Computed values

GGA-PBEsol predicts that ordered TiSn0.5Ge0.5O4 [Immm] (remark: doubtful: the cell and its end members may not have kept one structure) has an energy of mixing from TiSnO4 and TiGeO4 in the Cmmm structure of 7.625 meV/atom.